orthorhombic potassium aluminate, ε_biax = -1.6% in the (001) plane by r2SCAN meta-GGA -> CBM effective mass 0.43 mₑ
potassium thioarsenate (space group I4̄3m, no. 217), lattice fixed to that of Rb₃AsS₄ by GGA-PBEsol -> CBM effective mass 0.90 mₑ
ordered Mg₀.₄Cd₀.₂Zn₀.₄Se (space group I4̄m2, no. 119), uniaxial strain ∥ [100]: +2.4% by GGA-PBEsol -> CBM effective mass 0.12 mₑ
BaBiPO₆ (space group P312, no. 149) by r2SCAN meta-GGA -> CBM effective mass 0.51 mₑ
CaGa₂Se₂Te₂ (space group Cccm, no. 66) by GGA-PBEsol -> CBM effective mass 0.31 mₑ
C₃H₅AuClN (space group P2₁/m, no. 11) by rVV10 (remark: doubtful) -> CBM effective mass 2.54 mₑ
LiScHf₂O₆ (space group R3, no. 146) by GGA-PBEsol -> CBM effective mass 1.63 mₑ
La2YIn3S6 (space group C2/m), +0.75% biaxial strain in the (010) plane by r2SCAN meta-GGA -> CBM effective mass 0.89 mₑ
scheelite lutetium niobate by BEEF-vdW -> CBM effective mass 2.18 mₑ
Cu₂ZnSiS₂Se₂ (space group Fmm2, no. 42), at a pressure of 8 GPa by MS2 -> CBM effective mass 0.20 mₑ
AlBiO₃ (space group C2/m, no. 12), ε_biax = -1% in the (001) plane by r2SCAN+D3(BJ) -> CBM effective mass 0.73 mₑ
IrAsS (space group Pmn2₁, no. 31) by revTPSS -> CBM effective mass 0.56 mₑ
ordered Zr₂FePtSb₀.₅As₁.₅ (space group C2, no. 5), ε_biax = -4.5% in the (100) plane by GGA-PBEsol (remark: doubtful) -> CBM effective mass 0.61 mₑ
ordered Mg₀.₅Zn₀.₅O (space group C2/m, no. 12), ε_biax = +3% in the (001) plane, all other strains zero by GGA-PBEsol -> CBM effective mass 0.24 mₑ
C₆H₁₂N₂O₄Sn (space group C2/c, no. 15) by r2SCAN+rVV10 (remark: doubtful) -> CBM effective mass 7.32 mₑ
LaNiO₆I (space group P312, no. 149) by HISS -> CBM effective mass 0.67 mₑ